Simulation summary

tetragonal BaTiO3 (P4mm), Pt on Ti's site by HSE06 hybrid DFT (remark: the perfect host is probably unstable at 0 K; spin-orbit coupling matters here, and is left out; less sure for a partly filled d or f shell; a charge may not be stable; the host's gap is unsure) → (2+/+) defect level above the top of the valence band 0.48 eV, (2+/+) defect level below the bottom of the conduction band 2.87 eV, (+/0) defect level above the top of the valence band 0.65 eV, donor ionization energy (+/0) 2.70 eV